DFT results

We ran r2SCAN on orthorhombic ZrAuZn (Immm) and found that its resistivity times mean free path along worst axis is 28.0 ×10⁻¹⁶ Ω m².